{"compound": "Cu1 Mg1 S3 Sc1", "space_group": "R3m", "method": "r2SCAN+rVV10", "density [g/cm³]": 3.52, "energy above competing phases [meV/atom]": 52, "cohesive energy [eV/atom]": 4.75}
{"compound": "As1 Br5 F3 Sb1", "space_group": "Cm", "method": "r2SCAN+D4", "density [g/cm³]": 3.73}
{"compound": "Cs2 O4 Sr1 Th1", "space_group": "P2/m", "method": "DFT-r2SCAN", "net magnetic moment [μB/atom]": 0.00}
{"compound": "Cr1 H4 Na1", "space_group": "P2₁", "method": "DFT-HSE06", "calculated band gap [eV]": 3.78}
{"compound": "As1 Ge1 Li3 Mn2", "space_group": "P4mm", "method": "DFT-r2SCAN", "largest altermagnetic splitting [eV]": 0.83, "mean altermagnetic splitting [eV]": 0.169, "lead of the best altermagnetic order over the best other [meV per magnetic atom]": 2.1}
{"compound": "PuCm₂O₅", "space_group": "R3̄m", "method": "DFT-r2SCAN", "density [g/cm³]": 11.89, "energy above competing phases [meV/atom]": 7, "cohesive energy [eV/atom]": 6.65}
{"compound": "LiSr2IO6", "space_group": "Fm-3m", "method": "DFT-PBE", "calculated band gap [eV]": 2.30}
{"compound": "Cr1 H6 V2", "space_group": "Immm", "method": "DFT-r2SCAN", "density [g/cm³]": 4.46, "energy above competing phases [meV/atom]": -17, "cohesive energy [eV/atom]": 3.19, "states at Fermi level [per eV per atom]": 0.23}